Calculated properties

HSE predicts that LaCo2SbAs in #42 (remark: doubtful) has an energy of mixing from LaCo2As2 and LaCo2Sb2 in the I4/mmm structure of 7.482 meV/atom.